At the r²SCAN+rVV10 level, the (001) facet of alpha-diplatinum silicide shows a workfunction of 5.11 eV. In experiments on Pt2Si (I4/mmm), the work function is 5.6 eV (approximate mid-value of reported values).
According to DFT (r2SCAN), cubic CaYPt₂ intermetallic [Fm3̄m, #225] has a calculated bandgap energy of 0.00 eV.